Calculated properties

When N on O's site next to N on O's site in monoclinic ZrO2 in P21/c (charge +2, spin 1, on the O site with 3 Zr at a mean 2.09 Å and the O site with 3 Zr at a mean 2.09 Å, about C1 symmetry, nucleus: N with 1 N at 1.26 Å and 2 Zr at 2.23 to 2.28 Å, part of the defect and with the most spin) is calculated with HSE06 (remark: the ground state is unsure), the principal component of A(¹⁴N) with the smallest absolute value is -9.68 MHz, the intermediate-magnitude principal value of the ¹⁴N hyperfine tensor is 14.1 MHz, the largest-magnitude principal value of the ¹⁴N hyperfine tensor is 33.8 MHz and the core-polarization contribution to the ¹⁴N isotropic hyperfine coupling constant is -21.6 MHz.
We ran LAK on r2SCAN geometries on an O atom (bonded to 3 In and 1 Ga; 3.17 Å from the defect) at interstitial H (charge -1; as a hydroxyl; nearest metals In at 2.5 Å, In at 2.6 Å, Ga at 2.6 Å, In at 2.6 Å and In at 2.8 Å) in amorphous In-Ga-Zn-O (In:Ga:Zn = 3:2:1) (remark: such values missed their lab check; a learned potential made the glass; it may ionize in a larger cell; metals trap two of the electrons, and in HSE06 such forms are almost never as stable as charge +1; the sign means little, as η is near 1) and found that its ¹⁷O quadrupolar coupling constant C_Q is 1.89 MHz.
When vanadium (V, which isn't a vacancy) on Hf's site in monoclinic HfO2 in P21/c (charge 0, spin 1/2, about C1 symmetry, nucleus: O with 1 V at 2.08 Å and 3 Hf at 2.15 to 2.25 Å, 2.08 Å from the atom with the most spin) is calculated with HSE06, the isotropic ¹⁷O HFCC is 2.93 MHz, the anisotropic part b of the ¹⁷O hyperfine interaction (A∥ = a_iso + 2b) is 2.05 MHz, the ¹⁷O quadrupole coupling constant is -1.88 MHz, the electric field gradient asymmetry parameter is 0.64, the local spin population from Voronoi analysis is -0.005 electrons and the l = 0 projected spin population in the atom's PAW sphere is -0.001 electrons.
When an In vacancy near the pseudomorphic In0.5Ga0.5As/InP(001) interface (3.7 Å into the InP from interface 1, at a site bonded to 4 P) is calculated with HSE06 (remark: one site in one model; one charge is only metastable; the defect moves or rebonds away from this site; not converged with the cell's size; this method missed its lab check), the 0/-1 CTL relative to the In0.5Ga0.5As VBM is 0.72 eV, the thermodynamic transition level (0/-1), energy below the conduction band edge of In0.5Ga0.5As is -0.20 eV, the 0/-1 CTL relative to the InP VBM is 1.18 eV and the thermodynamic transition level (0/-1), energy below the conduction band edge of InP is 0.14 eV.
We ran CCSD(T)//ωB97X-D3(BJ) on dissociative electron ionisation of isolated Nb(SH)5 (products: Nb(SH)4, SH⁺, 2 e⁻) (remark: not checked against measurements) and found that its thermodynamic energy threshold E_thr at 0 K is 12.42 eV.
We ran rev-vdW-DF2 on the reaction O2* → 2 O* on Ir(111) precovered with 3.1 acac per nm² (1.61 nm² cell, acac: acetylacetonate) (remark: this method missed its lab check on clean surfaces' barriers; the layer has a lower arrangement that the search missed; counts from the reactant's rearranged layer; the search may have missed a lower arrangement of the layer; any barrier to entering the layer is left out) and found that its E_TS − E(gas-phase reactant) is -1.42 eV.
When the La–Ga complex (La_Hf–Ga_Hf) in ordered Hf0.5Zr0.5O2 in #7 (polar orthorhombic phase, Hf and Zr in alternate (001) planes, charge -1, spin 1/2, about C1 symmetry, nucleus: Hf with 7 O at 2.07 to 2.19 Å, 2.13 Å from the atom with the most spin) is calculated with PBEsol on HSE06 geometries (remark: this charge is never the stable one), the local spin population from Voronoi analysis is -0.006 electrons.
We ran r²SCAN on the Si–Be complex (Si_In–Be_In) in zincblende indium monophosphide in #216 (charge 0, Cs symmetry, local vibrational mode: the highest of 12 found about its light atoms) (remark: further local modes may be missing; the cell may be too small) and found that its harmonic vibrational wavenumber is 476 cm^-1 and its vibrational wavenumber in the harmonic approximation using a cell with 64 sites and a single k point is 479 cm^-1.
We ran HSE06 on the Li–Fe complex (Li_Ga–Fe_Ga) in monoclinic gallium sesquioxide (charge +1, spin 3, on the Ga site with 4 O at a mean 1.84 Å and the Ga site with 6 O at a mean 2.00 Å, about C1 symmetry, nucleus: Fe with 6 O at 1.71 to 2.13 Å, part of the defect and with the most spin) and found that its local spin population from Voronoi analysis is 3.559 electrons, its l = 0 projected spin population in the atom's PAW sphere is 0.012 electrons, its p-orbital spin population in the atom's PAW sphere is 0.016 electrons and its d-projected spin magnetization within the atom's PAW sphere is 3.494 electrons.
We ran RPBE on rescaled r2SCAN geometries on the V_O–N complex in ruthenia (RuO2) in #136 (N next to 3 Ru) (remark: not checked against measurements; run without spin, though r2SCAN would give the crystal moments) and found that its interstitial N–vacancy binding energy without zero-point correction (positive = attractive) is 5.05 eV and its zero-point-corrected vacancy binding energy E_bind of interstitial N (ZPE from r2SCAN, positive when binding is favorable) is 5.07 eV.
We ran PBEsol ΔSCF on r2SCAN+rVV10 geometries on a surface Si atom (bonded to O and 2 C, and to O of the adsorbate; 1.2 Å below the adsorbate-free surface's top heavy atom) beside reacted CF3COOH (turned into C3H4F3O2 (with CH3 from the slab, on Si)) on amorphous SiO2 surface with OSiMe3 and OH densities of 2.1 and 2.1 nm⁻², respectively (coverage 0.69 per nm²) (remark: its lab check passed, but had no case like this; one small patch, and a learned potential made the glass; the surface is metastable, as it has a lower form; other products may be lower) and found that its binding energy E_b of the silicon 2p3/2 level with respect to the vacuum level of the surface without adsorbates (calibrated to one measured line) is 106.26 eV and its Si 2p3/2 chemical shift referenced to the substrate's own Si 2p3/2 line is -1.87 eV.
When an ordered monolayer of the amine C4H11N (R-NH2 → RNH2*, R = butyl) on bare tetragonal SrTiO3(001), SrO-ended (4.95 molecules per nm², 3 per cell) is calculated with rev-vdW-DF2 (remark: not checked against measurements), the reaction energy per molecule relative to the uncoated surface and gas-phase molecules (negative = favorable) is -1.00 eV and the monolayer formation energy per unit area from the uncoated surface and the gas (negative if favourable) is -5.0 eV/nm².
We ran rev-vdW-DF2 on Ti at the coincidence interface of Ir(111) with two sheets of graphene (one solute atom per 0.83 nm², matched at 13:16 surface cells, rotated by 13.9°, graphene strained by -0.5% and -0.5%) (remark: the same calculation in r2SCAN missed its lab check; an idealized interface, with no sites tried inside the graphene) and found that its segregation-induced change in the ideal work of separation per solute atom left on the graphene side (Rice-Wang, negative = embrittling) is 6.73 eV.
We ran ωB97M-V//ωB97X-D3(BJ) on the gas-phase dissociative ionization e⁻ + Sc(vinyl)3 → Sc(vinyl)2⁺ + C2H3 + 2 e⁻ (remark: not checked against measurements) and found that its thermodynamic energy threshold E_thr at 0 K is 9.13 eV.
We ran rev-vdW-DF2//r2SCAN+rVV10 on the reaction Mg(CH3CN)* + 2 F* → Mg vacancy + MgF2(CH3CN)(g) at a top Mg atom (originally bonded to 5 F) on MgF2 (110) surface (1.58 nm² cell) (remark: not checked against measurements) and found that its energy to desorb the etch product is 5.55 eV.
We ran r2SCAN ΔSCF on r2SCAN+rVV10 geometries on a C atom (bonded to H, O and 2 C) of intact adsorbed AlMe2(OiPr) on (NH2 + H)/Si(100)-(2×1) (one pair per dimer, all NH2 on one side of the row) (coverage 0.85 per nm²) (remark: not checked against measurements) and found that its C 1s BE shift from gas-phase DMAI (reference atom: C bonded to H, O and 2 C) is -1.83 eV, its initial-state part of the C 1s shift (relative to C bonded to H, O and 2 C in gaseous AlMe2(OiPr)) is -0.53 eV and its final-state (screening) contribution to the C 1s core-level binding-energy shift relative to C bonded to H, O and 2 C in gaseous AlMe2(OiPr) is -1.30 eV.
When the band of the bend of CH bonded to two C and Ru (mixed with the C-C stretch of CH bonded to two C and Ru; the highest in wavenumber of 7 such; 2 modes per cell) at the reacting site after the step RuCp2 → Ru(C5H5)* + C5H5* on Ru(0001), with a quarter layer of O in hcp hollows (2×2) (1.0 nm² cell) is calculated with rev-vdW-DF2 (remark: such values missed their lab check in r2SCAN+rVV10; another conformer than in r2SCAN+rVV10; the product may have lower forms), the harmonic band position averaged over modes with intensities as weights is 1395 cm^-1.
We ran G0W0@ωB97X-D3(BJ)//ωB97X-D3(BJ) on gaseous HfCl3I (name: trichloroiodohafnium) (remark: not checked against measurements) and found that its binding energy of occupied level 1 counted down from the HOMO, degenerate levels counted once is 10.5 eV, its binding energy of occupied level 2 counted down from the HOMO, degenerate levels counted once is 11.7 eV, its binding energy of occupied level 3 counted down from the HOMO, degenerate levels counted once is 12.1 eV, its binding energy of occupied level 4 counted down from the HOMO, degenerate levels counted once is 12.5 eV, its binding energy of occupied level 5 counted down from the HOMO, degenerate levels counted once is 13.0 eV and its binding energy of occupied level 6 counted down from the HOMO, degenerate levels counted once is 13.5 eV.
When Ti on Si's site next to interstitial F in 4H-SiC in P63mc (4H polytype, charge 0, spin 1/2, on the quasi-cubic site of Si, about Cs symmetry, nucleus: C with 4 Si at 1.86 to 1.89 Å, 3.86 Å from the atom with the most spin, mean of 2 alike) is calculated with DD-PBE0 on HSE06 geometries (remark: this charge is never the stable one), the ¹³C isotropic hyperfine parameter a_iso is 17.4 MHz, the anisotropic ¹³C HFC A_aniso (A∥ = A_iso + 2A_aniso) is 0.82 MHz and the local spin population from Voronoi analysis is 0.009 electrons.
We ran r²SCAN on an extra B atom in amorphous Ta2N (mean over cells, without zero-point energy) (remark: not checked against measurements; a most stable site has a host atom moved to another place, and a lower one may have been missed; a site's energy may be too low, if the glass itself settled; a learned potential made the glass) and found that its solution energy per atom at the lowest-energy site, referenced to α-rhombohedral B is -1.66 eV.
When Ru on Sb's site in BiSbTe3 in P2/m (an ordered alloy) is calculated with HSE06, the shortest Ru–Te bond length, q = 0 is 2.68 angstrom, the distance of the Ru atom from the lattice site, charge 0 is 0.22 angstrom, the shortest Ru–Te bond length, q = -1 is 2.68 angstrom and the distance of the Ru atom from the lattice site, charge -1 is 0.25 angstrom.
When Re 2-mer on monolayer hexagonal BN (lowest flat-lying form) is calculated with r2SCAN+rVV10 (remark: the flat form may be barely stable, or a saddle), the d_min(Re-Re) in the cluster is 2.11 angstrom, the closest contact with a surface B atom is 2.30 angstrom, the Bader charge transfer from the cluster to the support (positive when the cluster loses electrons) is 0.36 e, the Hirshfeld-partitioned net spin moment on the supported cluster is 0.0 Bohr magnetons and the cluster–support adhesion energy, E_adh (gas-phase cluster fixed in the adsorbed geometry as reference, positive for binding) is 0.84 eV.
When S migration by the interstitial mechanism in W in Pm-3n is calculated with r2SCAN+rVV10 on rescaled r2SCAN geometries (remark: not checked against measurements), the 3D migration energy barrier E_m without zero-point correction is 0.88 eV and the energy barrier to diffusion in 3D with zero-point vibrational energy from r2SCAN is 0.85 eV.
We ran r2SCAN+rVV10 on a surface O atom (bonded to H and Al, and to Si of the adsorbate; donating an H bond to O; level with the adsorbate-free surface's top heavy atom; one of 2 alike) beside intact adsorbed SiCl4 on AlN(10-10) surface with every topmost Al capped by one OH and every topmost N by one H (coverage 1.08 per nm²) (remark: the surface is metastable, as it has a lower form; at best metastable, as a reacted form is lower) and found that its d_O-H is 0.98 angstrom, its d_O-Al is 1.80 angstrom, its bond length between surface O and adsorbate Si is 1.89 angstrom and its H-bond distance between its own H and the accepting O atom is 2.13 angstrom.
When the gas-phase protolysis TiHCpCl2 + H2 → TiH2CpCl + HCl is calculated with transition-state theory with Eckart tunneling on CCSD(T)//ωB97X-D3(BJ) (remark: the same calculation in ωB97M-V missed its lab check on rates; its basis overbinds saddles with such heavy atoms, so the barrier is probably too low), the common logarithm of the high-pressure limiting rate coefficient in cm³ molecule⁻¹ s⁻¹ at 100 °C is -35.9, the common logarithm of the high-pressure limiting rate coefficient in cm³ molecule⁻¹ s⁻¹ at 200 °C is -30.7, the common logarithm of the high-pressure limiting rate coefficient in cm³ molecule⁻¹ s⁻¹ at 300 °C is -27.3 and the common logarithm of the high-pressure limiting rate coefficient in cm³ molecule⁻¹ s⁻¹ at 400 °C is -24.9.
We ran r2SCAN ΔSCF on the O–Nb complex (O_S–Nb_Mo) in molybdenite (moly disulfide) in #194 (2H polytype, at the measured lattice, charge -1, atom: O with 2 Mo at 2.07 Å and 1 Nb at 2.08 Å, part of the defect) (remark: such values missed their lab check) and found that its O 1s XPS chemical shift vs. O on the S site (q = 0) is -0.59 eV, its O 1s BE shift due to initial-state effects, relative to the O-on-S defect at q = 0 is -0.67 eV and its final-state screening term in ΔE_B(O 1s) relative to O_S(q = 0) is 0.08 eV.
We ran r²SCAN on vacancy-assisted Y migration in rhenium (Re) in #194 (on Re's site, paired with a vacancy of Re) (remark: not checked against measurements) and found that its migration barrier E_m (∥ [001]) is 2.04 eV, its upper bound on the 3D migration barrier is 2.08 eV and its peak energy of the highest impurity–vacancy exchange step, measured from the most strongly bound impurity–vacancy pair is 2.04 eV.
We ran HSE06-D3(BJ) on r2SCAN+rVV10 geometries on monolayer MgCl2 on monolayer SnS2 in antiparallel AbC BaC stacking (sites lettered from the bottom, anions in capitals, strained to a common lattice) (remark: not checked against measurements; sensitive to the layer spacing, which this method didn't relax) and found that its total energy relative to the AbC AcB stacking is 0.65 meV per unit cell.
When the Pd(111) surface carrying 15.3 adsorbed chlorine atoms per nm², with no termination before adsorption (0.79 nm² cell) is calculated with r2SCAN+rVV10 (remark: a rebuilt layer, which a real surface needn't reach; from a provisional projection; its electronic state is in doubt; r2SCAN+rVV10's magnetism here may be an artefact), the average Cl-Pd ICOHP for added Cl bonded to 2 Pd (at least one of them more than 0.6 Å above the Cl) is -2.15 eV and the mean chlorine–palladium bond order from ICOBI for added chlorine that is 2-fold coordinated by palladium and sits over 0.6 Å below at least one of those atoms is 0.33.
When an O vacancy (V_O) in rhombohedral perovskite lanthanum aluminium oxide (net spin 0 μB at charge +2 and 1 μB at charge +1) is calculated with r²SCAN (remark: such energies were too low in their lab check), the vertical emission energy for radiative electron capture at charge state +2 is 0.49 eV, the vertical excitation energy from the defect level to the CBM, initial charge state +1 is 2.79 eV, the vertical emission energy for radiative capture of a hole by the defect in charge state +1 is 1.60 eV and the vertical absorption energy for exciting a valence band electron to the defect at charge +2 is 3.90 eV.
When an O atom (in C9H21O3Ti; bonded to C and Ti) of the adsorbed product of the step O-H* + Ti(OiPr)4 → O-Ti(OiPr)3* + iPrOH on chlorinated alpha-Al2O3 (0001) with 5.1 terminal Cl per nm² plus 5.1 bridging OH per nm² (coverage 0.73 per nm²) is calculated with PBEsol ΔSCF on r2SCAN+rVV10 geometries (remark: not checked against measurements; the product may have lower forms), the ΔE_B O 1s vs. gas-phase Ti(OiPr)4 O bonded to C and Ti is 2.06 eV.
We ran r²SCAN on an O atom (bonded to 1 In, 1 Ga and 1 Zn; 3.09 Å from the defect) at interstitial H (charge -1; as H on metal; nearest metals Zn at 1.6 Å, Ga at 1.8 Å, Zn at 2.9 Å, Ga at 3.0 Å and Ga at 3.3 Å) in amorphous In-Ga-Zn-O (In:Ga:Zn = 1:1:2) (remark: not checked against measurements; a learned potential made the glass; usually not the lowest form at this charge; includes a lasting rearrangement of the glass; without the cell's charged background, about 0.2 eV higher per unit of positive charge; with the core hole its sign may differ) and found that its initial-state O 1s core-level binding energy shift relative to the O average in the defect-free film is -0.03 eV and its defect-induced initial-state shift in the O 1s binding energy of the same atom is -0.27 eV.